| Crystal | Space group | Functional | Result |
|---|---|---|---|
| triclinic C₁₄H₁₁Br₂N₃O₂ | P1̄ | r²SCAN+rVV10 | mean Bader charge (C) 0.27 e; mean Bader charge (H) 0.13 e; mean Bader charge (O) -0.96 e; mean Bader charge (N) -1.05 e; mean Bader charge (Br) -0.07 e |
| orthorhombic GaPt₃Ni | Cmcm | r2SCAN | mean Bader basin volume (Ni) 10.0 Å³; mean Bader basin volume (Pt) 16.8 Å³; mean Bader basin volume (Ga) 10.0 Å³ |
| monoclinic RuBr₄F₆ | P2₁/c | r²SCAN+rVV10 | mean Bader basin volume (Ru) 9.3 Å³; mean Bader basin volume (Br) 28.7 Å³; mean Bader basin volume (F) 14.7 Å³ |
| orthorhombic MgCa₅ | Cmmm | r2SCAN | permittivity at 633 nm (ε1) -9.7; permittivity at 633 nm (ε2) 4.7 |